Simulation summary

## AuInS2 (space group P42/m), +1% biaxial strain in the (001) plane, other dimensions held
DFT (PBEsol) results
remark: doubtful: it relaxed to a cell whose proportions differ from the given one's by over 8%
effective mass of electrons: 0.92 m₀